Computed values

formula, system, method, remark, result
the reaction IrCl(CO)* → IrCl* + CO* on Si-terminated IrSi(011) (axes b < a < c) precovered with 2.5 Cl per nm², 1.57 nm² cell, harmonic transition-state theory on optB88-vdW//rev-vdW-DF2, the same calculation in rev-vdW-DF2 missed its lab check on clean surfaces' barriers; an adsorbed state may be short-lived, log10 of the forward rate constant in s⁻¹ at 200 °C 0.9; log10 of the forward rate constant in s⁻¹ at 300 °C 3.0; log10 of the forward rate constant in s⁻¹ at 400 °C 4.4
the reaction CN* → C* + N* on Al-terminated NiAl(100), -, harmonic transition-state theory on RPBE//rev-vdW-DF2, -, log10 of the forward rate constant in s⁻¹ at 200 °C -3.9; log10 of the forward rate constant in s⁻¹ at 300 °C -1.0; log10 of the forward rate constant in s⁻¹ at 400 °C 1.1; log10 of the reverse reaction rate per site in s⁻¹ at unit coverages and 300 °C -10.8
"H atom transfer from adsorbed CF2CCHC(CF2)OH to the Al-terminated θ-CuAl2(001) surface, leaving CF2CCHC(CF2)O*", -, harmonic transition-state theory on RPBE//rev-vdW-DF2, the surface itself rearranges, log10 of the forward rate constant in s⁻¹ at 200 °C 5.8; log10 of the forward rate constant in s⁻¹ at 300 °C 7.1; log10 of the forward rate constant in s⁻¹ at 400 °C 8.0; log10 of the reverse reaction rate per site in s⁻¹ at unit coverages and 300 °C -0.6
bond scission in SiCl4* yielding SiCl3* + Cl* on Si-terminated TaSi2(10-12) after adsorption of an additional 11.8 Si atoms nm⁻², periodic surface cell of 1.53 square nanometres, harmonic transition-state theory on optB88-vdW//rev-vdW-DF2, "the same calculation in rev-vdW-DF2 missed its lab check on clean surfaces' barriers; DFT didn't follow the whole path; may be too fast, as any rise to the separated fragments isn't counted", log10 of the forward rate constant in s⁻¹ at 200 °C 6.2; log10 of the forward rate constant in s⁻¹ at 300 °C 7.2; log10 of the forward rate constant in s⁻¹ at 400 °C 8.0; log10 of the reactive sticking probability at 300 °C -3.5
reaction Si2H6* → 2 SiH3* on Si-terminated MnP-type RhSi(011) (axes b < a < c) precovered with 12.6 Si per nm², periodic surface cell of 1.58 square nanometres, harmonic transition-state theory on r2SCAN+rVV10//rev-vdW-DF2, the same calculation in rev-vdW-DF2 missed its lab check on clean surfaces' barriers; the search may have missed a lower arrangement of the layer, log10 of the forward rate constant in s⁻¹ at 200 °C 4.1; log10 of the forward rate constant in s⁻¹ at 300 °C 5.5; log10 of the forward rate constant in s⁻¹ at 400 °C 6.4; log10 of the reverse reaction rate per site in s⁻¹ at unit coverages and 300 °C -5.0; log10 of the reactive sticking probability at 300 °C -6.1
reaction Ti(CH2)(CH3)Cp2* → Ti(CH3)Cp2* + CH2* on Si-terminated TiSi(210) (axes b < c < a), -, harmonic transition-state theory on rev-vdW-DF2, this method missed its lab check on barriers, log10 of the forward rate constant in s⁻¹ at 200 °C 5.4; log10 of the forward rate constant in s⁻¹ at 300 °C 6.8; log10 of the forward rate constant in s⁻¹ at 400 °C 7.8; log10 of the reverse reaction rate per site in s⁻¹ at unit coverages and 300 °C 5.2
reaction Al(EtCp)Cl* → Al(EtCp)* + Cl* on Al/Ir-terminated IrAl(110), -, harmonic transition-state theory on rev-vdW-DF2, "this method missed its lab check on barriers; an adsorbate's ring lies on the surface, and has nearly left its metal", log10 of the forward rate constant in s⁻¹ at 200 °C -0.6; log10 of the forward rate constant in s⁻¹ at 300 °C 1.5; log10 of the forward rate constant in s⁻¹ at 400 °C 3.1
ligand-dissociation step Pt(cyclo[CCHCHCHCH])(CH3)3* ⟶ Pt(CH3)3* + cyclo[CCHCHCHCH]* at the Pt(111) surface, -, harmonic transition-state theory on rev-vdW-DF2, "this method missed its lab check on barriers; an adsorbate's ring lies on the surface, and has nearly left its metal; a pose with a barely broken bond is lower; the saddle has no imaginary mode on a rigid slab", log10 of the forward rate constant in s⁻¹ at 200 °C 9.7; log10 of the forward rate constant in s⁻¹ at 300 °C 10.3; log10 of the forward rate constant in s⁻¹ at 400 °C 10.8
reaction Ti(N(CH3)2)2Cl2* → Ti(N(CH3)2)2Cl* + Cl* on Si-terminated C54-TiSi2(111) precovered with 8.8 Cl per nm², periodic surface cell of 1.36 square nanometres, harmonic transition-state theory on optB88-vdW//rev-vdW-DF2, "the same calculation in rev-vdW-DF2 missed its lab check on clean surfaces' barriers; the surface itself rearranges; the layer rearranges into a lower form than its reference; the barrier may be too high, as the path starts above the reactants' lowest state; the saddle has no imaginary mode on a rigid slab; counts from the reactant's rearranged layer; the top may be too high, as its layer is in a higher form than the reactant's; the search may have missed a lower arrangement of the layer; may include a further rebuilding of the surface; may be too fast, as any rise to the separated fragments isn't counted", log10 of the forward rate constant in s⁻¹ at 200 °C -9.2; log10 of the forward rate constant in s⁻¹ at 300 °C -5.8; log10 of the forward rate constant in s⁻¹ at 400 °C -3.3
reaction Hf(CH3O)(MeCp)2(CH3)* → Hf(CH3O)(MeCp)(CH3)* + (MeCp)* on Hf/N-terminated HfN(100), -, harmonic transition-state theory on r2SCAN+rVV10//rev-vdW-DF2, "the same calculation in rev-vdW-DF2 missed its lab check on barriers; only an estimate, as no saddle converged", log10 of the forward rate constant in s⁻¹ at 200 °C 9.9; log10 of the forward rate constant in s⁻¹ at 300 °C 10.5; log10 of the forward rate constant in s⁻¹ at 400 °C 10.9; log10 of the reverse reaction rate per site in s⁻¹ at unit coverages and 300 °C 0.5; log10 of the reactive sticking probability at 300 °C 0.0
H elimination from cyclo[CH2CH2CH2CHCH2CH2CHCH]* on Ir(100) to give cod* + H*, "cod: 1,5-cyclooctadiene", harmonic transition-state theory on optB88-vdW//rev-vdW-DF2, the same calculation in rev-vdW-DF2 missed its lab check on barriers, log10 of the forward rate constant in s⁻¹ at 200 °C 8.7; log10 of the forward rate constant in s⁻¹ at 300 °C 9.5; log10 of the forward rate constant in s⁻¹ at 400 °C 10.1; log10 of the reverse reaction rate per site in s⁻¹ at unit coverages and 300 °C 4.0
surface reaction SiBrI3_ads → SiI3_ads + Br_ads on tetragonal MoSi2(110) terminated by both Mo and Si atoms, -, harmonic transition-state theory on RPBE//rev-vdW-DF2, "the barrier may be too low, as DFT didn't follow the whole path", log10 of the forward rate constant in s⁻¹ at 200 °C 9.0; log10 of the forward rate constant in s⁻¹ at 300 °C 9.6; log10 of the forward rate constant in s⁻¹ at 400 °C 10.0; log10 of the reverse reaction rate per site in s⁻¹ at unit coverages and 300 °C 3.0; log10 of the reactive sticking probability at 300 °C 0.0